Computed values

Formula; Case; Method; Shortest Mo–Al bond length, q = +2 [Å]; Shortest Mo–Ga bond length, q = +1 [Å]; Shortest Mo–Ga bond length, q = 0 [Å]
CuAu-I GaAlAs₂; Mo at an interstitial site, ordered alloy; DD-RSH-CAM; 2.64; 2.61; 2.54